{"formula": "rhombohedral Pd12PtCu6", "sg": "R-3", "xc": "r2SCAN meta-GGA", "density of states at the Fermi level [per eV per atom]": 1.17}
{"formula": "tetragonal ZrTi2Au", "sg": "P42/mmc", "xc": "r2SCAN meta-GGA", "density of states at the Fermi level [per eV per atom]": 0.84}
{"formula": "Ti3MoIr", "sg": "Cmcm", "xc": "r2SCAN meta-GGA", "density of states at the Fermi level [per eV per atom]": 0.35}
{"formula": "monoclinic YSnTe3", "sg": "C2/m", "xc": "r2SCAN+rVV10", "density of states at the Fermi level [per eV per atom]": 0.060}
{"formula": "orthorhombic LaMgPdZn2", "sg": "Imm2", "xc": "r2SCAN meta-GGA", "density of states at the Fermi level [per eV per atom]": 0.60}
{"formula": "NaW7O17(PO4)2", "sg": "P1", "xc": "r2SCAN+U", "density of states at the Fermi level [per eV per atom]": 0.076}
{"formula": "tetragonal ScMgRu4Ga2", "sg": "P4/mmm", "xc": "r2SCAN meta-GGA", "density of states at the Fermi level [per eV per atom]": 0.97}
{"formula": "orthorhombic Mg5AgGa6", "sg": "Immm", "xc": "r2SCAN meta-GGA", "density of states at the Fermi level [per eV per atom]": 0.32}
{"formula": "orthorhombic BaIn2GaSn", "sg": "Imm2", "xc": "r2SCAN meta-GGA", "density of states at the Fermi level [per eV per atom]": 0.26}
{"formula": "FeNi3Al4", "sg": "P4/mmm", "xc": "r2SCAN meta-GGA", "density of states at the Fermi level [per eV per atom]": 0.41}
{"formula": "ScHfSb2", "sg": "R-3m", "xc": "r2SCAN meta-GGA", "density of states at the Fermi level [per eV per atom]": 0.50}
{"formula": "YCoSi2", "sg": "Cmcm", "xc": "r2SCAN meta-GGA", "density of states at the Fermi level [per eV per atom]": 0.44}
{"formula": "rhombohedral Zr5Ga2C3", "sg": "R-3m", "xc": "r2SCAN meta-GGA", "density of states at the Fermi level [per eV per atom]": 0.26}
{"formula": "hexagonal Y3Sc3CoIn2", "sg": "P-62m", "xc": "r2SCAN meta-GGA", "density of states at the Fermi level [per eV per atom]": 0.66}
{"formula": "tetragonal Ba2PdRuO6", "sg": "I4/m", "xc": "r2SCAN meta-GGA", "density of states at the Fermi level [per eV per atom]": 0.32}
{"formula": "orthorhombic VNiAl", "sg": "Cmcm", "xc": "r2SCAN meta-GGA", "density of states at the Fermi level [per eV per atom]": 0.85}